DFT results

r2SCAN predicts that an O atom (neighbours Ga at 1.81 Å (which has 4 O), Zn at 1.97 Å (4 O), In at 2.08 Å (6 O)) in a-InGaZnO4 (sample 6, generated by quenching, no defect introduced) (remark: not checked against measurements; a learned potential made the glass) has an initial-state O 1s core-level binding energy shift relative to the O average in the defect-free film of -0.20 eV.